At the PET-MAD-S 1.6 (machine-learned potential) level, ordered La4SbTe2Se0.5S0.5 (C2/m, #12) shows a polycrystalline transverse sound velocity of 2.131 km/s and a Debye temperature (elastic) of 221.9 K.

At the PBEsol level, Sn2GeSiO8 (P2/m) shows a polycrystalline transverse sound velocity of 4.302 km/s and a Debye temperature (elastic) of 654.9 K.